DFT results

| crystal | symmetry | case | method | remark | result |
|---|---|---|---|---|---|
| Y5AuTe4 (001) surface | I4/m | slab thickness = 9.1 Å | HSEsol | doubtful: it includes the strain energy of another functional's geometry | surface energy 0.63 J/m2 |
| B2 CoGa | Pm$\bar{3}$m, cubic | calcium-on-gallium substitution (Ca$_{\mathrm{Ga}}$), 6.25% Ca | PBEsol+DMFT | - | largest persistent d-electron local moment in the paramagnet 0.181 μB; max. d-shell μ$_{inst}$ 1.378 μB |